Computed values

Rb3HoY2Te6 in C2/m
functional: r2SCAN+rVV10 shifted to the HSE06 gap
refractive index along c* at a wavelength of 589 nm: 2.55
refractive index at 589 nm for light polarized along b: 2.80
refractive index for 589 nm light polarised parallel to the a-axis: 2.80

Gd3BiSn4O14 in No. 166
functional: r2SCAN shifted to the HSE06 gap
refractive index at 589 nm (E ⊥ c): 2.09
refractive index for 589 nm light polarised parallel to the c-axis: 2.08

Cs2PuI4Br2 in No. 12
functional: r2SCAN+rVV10 shifted to the HSE06 gap
refractive index at 589 nm at 27° to the c axis: 1.91
n(589 nm) at 33° from the a axis: 2.18
refractive index at 589 nm for light polarized along b: 2.56

Ti2O(PO4)2·H2O in No. 4
functional: r2SCAN shifted to the HSE06 gap
refractive index at 589 nm for light polarized along b: 1.91
n(589 nm) at 23° from the a axis: 1.91
refractive index at 589 nm at 50° to the c axis: 1.96

TcBr3Cl in No. 9
functional: r2SCAN+rVV10 shifted to the HSE06 gap
n(589 nm) at 48° from the a axis: 2.55
refractive index for 589 nm light polarised at an angle of 6° to the b-axis: 2.59
refractive index at 589 nm at 15° to the c axis: 2.67

Cs3LiFeO4 in Cc
functional: r2SCAN+U shifted to the HSE06 gap
refractive index at 589 nm for light polarized along b: 1.87
refractive index at 589 nm at 14° to the c axis: 1.93
n(589 nm) at 31° from the a axis: 2.03

TiSi2O6 in Pbca
functional: r2SCAN shifted to the HSE06 gap
refractive index for 589 nm light polarised parallel to the a-axis: 1.65
refractive index at 589 nm for light polarized along b: 1.71
refractive index for 589 nm light polarised parallel to the c-axis: 1.67

CuGaW2O8 in No. 15
functional: r2SCAN shifted to the HSE06 gap
refractive index at 589 nm for light polarized along b: 3.17
refractive index at 589 nm nearly normal to the bc plane: 3.25
refractive index at 589 nm at 5° to the c axis: 3.53

C7H8N2O2 in No. 9
functional: r2SCAN+rVV10 shifted to the HSE06 gap
refractive index at 589 nm at 22° to the c axis: 1.55
refractive index at 589 nm for light polarized along b: 2.10
n(589 nm) at 19° from the a axis: 3.10

Na2Sc2VO6 in No. 12
functional: r2SCAN+U shifted to the HSE06 gap
refractive index at 589 nm at 27° to the c axis: 1.81
refractive index at 589 nm for light polarized along b: 1.98
n(589 nm) at 10° from the a axis: 2.05

Ga(SH)S in No. 33
functional: r2SCAN shifted to the HSE06 gap
refractive index for 589 nm light polarised parallel to the a-axis: 2.19
refractive index at 589 nm for light polarized along b: 2.21
refractive index for 589 nm light polarised parallel to the c-axis: 2.24

KSr2AcSe4 in P2/m
functional: r2SCAN+rVV10 shifted to the HSE06 gap
refractive index at 589 nm at 40° to the c axis: 2.30
refractive index at 589 nm for light polarized along b: 2.33
n(589 nm) at 22° from the a axis: 2.37

SrGaMoO5 in No. 15
functional: r2SCAN+U shifted to the HSE06 gap
refractive index for 589 nm light polarised parallel to the c-axis: 1.02
refractive index at 589 nm for light polarized along b: 2.16
refractive index n at 589 nm for polarisation normal to (100): 2.25

Zn2(BO3)Cl in R-3c
functional: r2SCAN shifted to the HSE06 gap
refractive index at 589 nm (E ⊥ c): 1.57
refractive index for 589 nm light polarised parallel to the c-axis: 1.62

Ag5Cl2F3 in No. 12
functional: r2SCAN shifted to the HSE06 gap
refractive index at 589 nm at 16° to the c axis: 2.06
n(589 nm) at 50° from the a axis: 2.12
refractive index at 589 nm for light polarized along b: 2.14

Lu3PO3 in No. 12
functional: r2SCAN shifted to the HSE06 gap
n(589 nm) at 13° from the a axis: 2.52
refractive index at 589 nm at 42° to the c axis: 2.65
refractive index at 589 nm for light polarized along b: 3.24

C28H38Br2Cu2N2P2PtS2 in No. 2
functional: r2SCAN+rVV10 shifted to the HSE06 gap
n(589 nm) at 48° from the a axis: 1.77
refractive index at 589 nm at 28° to the c axis: 1.86
refractive index for 589 nm light polarised at an angle of 40° to the b-axis: 2.19

Ca2VO4Br in Pbcm
functional: r2SCAN shifted to the HSE06 gap
refractive index for 589 nm light polarised parallel to the a-axis: 2.02
refractive index at 589 nm for light polarized along b: 1.97
refractive index for 589 nm light polarised parallel to the c-axis: 1.98

KMgPdCl6 in C2
functional: r2SCAN+rVV10 shifted to the HSE06 gap
n(589 nm) at 35° from the a axis: 1.96
refractive index at 589 nm for light polarized along b: 2.00
refractive index at 589 nm at 33° to the c axis: 2.13

Na2TlCrCl8 in No. 10
functional: r2SCAN+U+rVV10 shifted to the HSE06 gap
n(589 nm) at 37° from the a axis: 1.90
refractive index at 589 nm for light polarized along b: 2.02
refractive index at 589 nm at 40° to the c axis: 2.04

Tl2ZrCl5F in No. 107
functional: r2SCAN+rVV10 shifted to the HSE06 gap
refractive index at 589 nm (E ⊥ c): 2.02
refractive index for 589 nm light polarised parallel to the c-axis: 2.01

Mn5VO8 in C2/m
functional: r2SCAN+U shifted to the HSE06 gap
n(589 nm) at 19° from the a axis: 2.25
refractive index at 589 nm at 28° to the c axis: 2.27
refractive index at 589 nm for light polarized along b: 2.28

CdPH in No. 40
functional: r2SCAN shifted to the HSE06 gap
refractive index for 589 nm light polarised parallel to the a-axis: 3.38
refractive index at 589 nm for light polarized along b: 3.33
refractive index for 589 nm light polarised parallel to the c-axis: 3.34

Rb3Bi2PaO9 in P-3m1
functional: r2SCAN shifted to the HSE06 gap
refractive index at 589 nm (E ⊥ c): 2.35
refractive index for 589 nm light polarised parallel to the c-axis: 2.56